formula, symmetry, case, theory, remark, result
CsK2ScP2O8, "P-3m1, No. 164", -2.4% uniaxial strain along [11-20], DFT (r2SCAN), -, "lowest optical phonon frequency at Γ (imaginary shown as negative) 37.88 1/cm; relative permittivity ε_r (electronic contribution, averaged over directions) 2.841; static refractive index n(0) averaged over directions 1.686"
FeAu7, "Fm-3m, No. 225", -, BEEF-vdW, not the ground state, lowest optical phonon frequency at Γ (imaginary shown as negative) 34.33 1/cm
Sr2YBiO6, "C2/m, No. 12", -, HLE16, -, "relative permittivity ε_r (electronic contribution, averaged over directions) 4.013; static refractive index n(0) averaged over directions 2.003"
ZrAl2Si, "I4/mmm, No. 139", -, DFT (r2SCAN), without LO-TO splitting, highest Γ-point phonon frequency 338 1/cm
Zn2SiO4, P-3m1, -, SOGGA, -, hole effective mass (harmonic mean over directions) 1.277 m₀; G_Hill 38.39 GPa; Young's modulus (Voigt–Reuss–Hill average) 105.6 GPa; C11 164.3 GPa; C12 123.2 GPa
MgAl2Te4, "R-3m, No. 166", -, PBEsol+D3, -, lowest optical phonon frequency at Γ (imaginary shown as negative) 23.76 1/cm
Sn2PtSe6, P-3m1, -, rev-vdW-DF2, without LO-TO splitting, highest Γ-point phonon frequency 236 1/cm
HgIn4As4O, "R3m, No. 160", -, hybrid DFT (HSE06), -, calculated E_gap 0.00 eV
Y3GaAlN5, "R3m, No. 160", -, DFT (r2SCAN), -, lowest optical phonon frequency at Γ (imaginary shown as negative) 23.08 1/cm
α-AgGaO2, R-3m, +4.5% shear strain between [11-20] and [0001], DFT (r2SCAN), -, energy relative to the unstrained structure 1.026 meV/atom; shear stress component 0.616 GPa
SnGeBi2S5, R3m, -, rVV10, doubtful, cell parameter along the c axis 50.07 angstrom
Na2CaO2, P-3m1, -, PET-OMat-S+D3(BJ) (machine-learned potential), -, atomic volume 13.5 Å3/atom
FeGa2Se4, "I-42m, No. 121", -, DFT (r2SCAN), -, net magnetization 0.00 μB per atom
Ru2AgCu3, "Amm2, No. 38", at 6 GPa, AM05, -, DOS within ~0.2 eV of E_F 1.190 states/eV per atom
VCo2Al, "Fm-3m, No. 225", -, DFT-PBEsol, -, heat of formation -0.43 eV atom⁻¹
Pt2Al, "I4/mmm, No. 139", -, DFT (r2SCAN), -, basal-plane ρλ 9.091 10⁻¹⁶ Ω m²; ρ_0 × λ (∥ c) 8.460 10⁻¹⁶ Ω m²